Simulation summary

Mg$_{2}$Pd (I4/mcm) by DFT-PBEsol (remark: without LO-TO splitting) → highest optical phonon frequency at Γ 286 cm^-1
Cu$_{2}$TeCl$_{6}$ (R$\bar{3}$) by rev-vdW-DF2 → cell volume per atom 23.9 Å^3/atom
Mn$_{3}$Ir$_{3}$Co$_{3}$Pb$_{2}$Si (Imm2) by HSE12s → calculated E$_{gap}$ 0.00 eV
Sn$_{4}$Ge$_{2}$STe$_{5}$ (P3m1), Ge$_{Te}^{0}$ defect (site 1 of 5), 36-atom cell by DFT-r2SCAN (remark: doubtful: the cells may differ in a second way, such as a distortion that only some of them made, so their differences needn't come from the stated change) → average outward relaxation of the first-neighbor shell around the defect -0.472 Å, largest host-atom relaxation distance 0.612 Å
MgMnSe$_{2}$ (P$\bar{4}$m2) by DFT-r2SCAN → net magnetic moment μ 1.25 μ_B/atom
Nb$_{2}$CN (Cmc2$_{1}$), B$_{N}$ defect, 1 in 8 by r²SCAN+SOC (remark: doubtful: it includes the strain energy of another functional's geometry) → substitution energy 3.67 eV
IrAsTe (P21/c), (001) surface, 12.4 Å film by LAK → calculated direct band gap 0.481 eV
Ag$_{3}$Zn$_{2}$Al$_{6}$ (R$\bar{3}$m) by BEEF-vdW → density of electronic states g(E) within roughly 0.4 eV on either side of the Fermi level 0.332 states/eV per atom